DFT results

* PtGe2O6 (P21/c), (010) surface: r2SCAN surface energy γ 1.50 J/m^2
* rhombohedral ScIrS$_3$ (#148): HSE06 computed bandgap energy 1.62 eV